DFT results

Q: What does r2SCAN give for Hf3Mn2In (P4/mmm)?
A: The formation energy from the elements is -0.10 eV/atom.

Task: estimate the r2SCAN result for Ag6SnSb (Pmm2).
Answer: ε′(633 nm) -6.1 and ε_2 at 633 nm 31